DFT results

compound & case & theory & remark & A$_{iso}$(¹⁸¹Ta) [MHz] \\
\hline
m-ZrO$_{2}$ & Mg$_{\mathrm{Zr}}$-Ta$_{\mathrm{Zr}}$, charge -2, spin 1/2, about C1 symmetry, nucleus: Ta with 7 O at 2.00 to 2.25 Å, part of the defect and with the most spin & PBEsol on HSE06 geometries & transition-metal guests' couplings missed their lab check; much of the isotropic part may be the PAW potential's error; the PAW potential made test molecules' isotropic parts too large; the orbital term is left out, and may be large; the isotropic part lacks core polarization & -209 \\